Simulation summary

GGA-PBEsol predicts that Ta substituting for Ti (next to 12 Co and 4 Ti) in Ti3NbCo8 (Cm) (1 in 9) (remark: doubtful: it relaxed to a cell whose proportions differ from the given one's by over 8%) has a near-Fermi-level density of states (DOS, window half-width ≈ 0.4 eV) of 1.339 states/eV per atom.
GGA-PBEsol predicts that rhombohedral Ta₃Ru₄Al (R-3m, rhombohedral) has a near-Fermi-level density of states (DOS, window half-width ≈ 0.4 eV) of 0.772 states/eV per atom.
HSE06+D3(BJ) gives ZrPt3S2Se6 (P3m1) a near-Fermi-level density of states (DOS, window half-width ≈ 0.4 eV) of 0.072 states/eV per atom.
HSEsol gives Bi substituting for Te (site 3 of 4) in Nb2MoSe2Te4 (P3m1) (1 in 16) (remark: doubtful: the cells may differ in a second way, such as a distortion that only some of them made, so their differences needn't come from the stated change) a near-Fermi-level density of states (DOS, window half-width ≈ 0.4 eV) of 0.456 states/eV per atom.
HSE06 predicts that substitutional Al on the Zn site in monoclinic Ca₃Pt₇Zn₂ (C2/m, monoclinic) (on 1 of 6 sublattice sites) has a near-Fermi-level density of states (DOS, window half-width ≈ 0.4 eV) of 0.373 states/eV per atom.
AM05 predicts that orthorhombic RuNiCu₂Al₄ (Amm2, orthorhombic) has a near-Fermi-level density of states (DOS, window half-width ≈ 0.4 eV) of 0.319 states/eV per atom.
r²SCAN+SOC gives a neutral Cu vacancy in tetragonal Pd₂CuSn (P4/mmm, tetragonal) (32 atoms per supercell) a near-Fermi-level density of states (DOS, window half-width ≈ 0.4 eV) of 0.358 states/eV per atom.
MS-B86bl gives substitutional Ti on the Hf site (site 1 of 3) in rhombohedral Hf₅N₄ (R-3m, rhombohedral) (on 1 of 20 sublattice sites) a near-Fermi-level density of states (DOS, window half-width ≈ 0.4 eV) of 0.428 states/eV per atom.
HSE06 gives orthorhombic Hf₃AlC (Cmcm, orthorhombic) a near-Fermi-level density of states (DOS, window half-width ≈ 0.4 eV) of 0.405 states/eV per atom.
HSE06 gives tetragonal V₄Rh₄Co (I4/mmm, tetragonal) a near-Fermi-level density of states (DOS, window half-width ≈ 0.4 eV) of 0.659 states/eV per atom.
GGA-PBEsol gives tetragonal Rh₂AuIn (P4/mmm, tetragonal) a near-Fermi-level density of states (DOS, window half-width ≈ 0.4 eV) of 0.862 states/eV per atom.
HSE06 gives hexagonal Mg₄IrPtSn₂ (P-6m2, hexagonal) a near-Fermi-level density of states (DOS, window half-width ≈ 0.4 eV) of 0.170 states/eV per atom.